Simulation summary

Formula; Symmetry; System; Theory; Result
GaN; P63mc; wurtzite structure, in tension along [10-11], other stresses relaxed; r2SCAN meta-GGA; "true tensile stress (at 15% tensile strain) 34.3 GPa; true tensile stress (at 17.5% tensile strain) 36.7 GPa; true tensile stress (at 18.8% tensile strain) 36.5 GPa"
AlN; P63mc; ordered alloy with Be on 1 of 8 Al sites, wurtzite structure, neutral Al7BeN8 cell of symmetry P3m1, in tension along [0001], other stresses relaxed; r2SCAN meta-GGA; true tensile stress (at 11.2% tensile strain) 32.2 GPa
Si; Fd-3m, #227; uniaxial tension along [100] superimposed on a constant hydrostatic tensile stress of 2 GPa, other stress components relaxed, stress and strain relative to the hydrostatic state; r2SCAN meta-GGA; "true tensile stress (at 15% tensile strain) 20.3 GPa; true tensile stress (at 17.5% tensile strain) 23.0 GPa; true tensile stress (at 20% tensile strain) 25.3 GPa; true tensile stress (at 22.5% tensile strain) 27.0 GPa; true tensile stress (at 25% tensile strain) 28.1 GPa; true tensile stress (at 27.5% tensile strain) 28.8 GPa"